Computed values

| compound | symmetry | system | theory | result |
|---|---|---|---|---|
| Hf₃Rh₄Ni intermetallic | P4/mmm | - | r²SCAN | ρ_calc 13.17 g/cm^3; mean nearest-neighbour distance 2.736 Å; lattice parameter along the a axis 4.391 Å; unit-cell parameter c 6.577 Å; average nearest-neighbor distance at the 14-coordinate Hf site 2.922 Å |
| Th3P4-type La₃Te₄ | - | -2% uniaxial strain along [110] | r²SCAN | ρ_calc 6.767 g/cm^3; mean nearest-neighbour distance 3.256 Å; shortest center-to-vertex distance in the Te coordination polyhedron 3.249 Å; maximum first-shell bond length around tellurium 3.704 Å; average lateral strain 0.626 % |